## clean (100) surface of silicon with p(2×2) ordering of buckled dimers, surface Si atom (bonded to 3 Si, and to N of the adsorbate; 0.5 Å below the adsorbate-free surface's top heavy atom) beside intact adsorbed NH3, θ = 0.85 nm⁻²
PBEsol ΔSCF on r2SCAN+rVV10 geometries results
core-level Si 2p3/2 binding energy (from the vacuum level of the adsorbate-free surface, calibrated to one measured line): 105.11 eV
core-level Si 2p3/2 binding-energy shift (relative to the substrate's own line): 0.77 eV

## α-cristobalite SiO2(101) slab with single (Q3) silanols at a coverage of 4.9 nm⁻², Si atom (in Cl4Si2; bonded to 3 Cl and Si) of the adsorbed product of the step O-Si(SiCl3)Cl2* + H → O-Si(SiCl3)Cl* + HCl (earlier: Si2Cl6 binds at O-H and loses Cl as HCl; SiCl3 = trichlorosilyl), θ = 0.61 nm⁻²
PBEsol ΔSCF on r2SCAN+rVV10 geometries results
remark: its lab check passed, but had no case like this; the product may have lower forms
core-level Si 2p3/2 binding energy (from the vacuum level of the adsorbate-free surface, calibrated to one measured line): 108.22 eV
core-level Si 2p3/2 binding-energy shift (relative to the substrate's own line): -0.19 eV